| Formula | Symmetry | Case | Method | Result |
|---|---|---|---|---|
| C₂H₆N₁₀O₂ | P-1 | (001) biaxial strain, ε = -1% | r²SCAN+D3(BJ) | strain energy per atom 0.371 meV atom⁻¹; average in-plane stress (tensile positive) -0.713 GPa |
| Fe-Rh-Pt compound Fe₂Rh₅Pt | I4/mmm | (001) biaxial strain, ε = +1.5% | PBEsol+DMFT | largest screened d-shell local moment in the paramagnetic phase 2.690 μB; instantaneous d-shell moment (maximum over sites) 2.917 μB |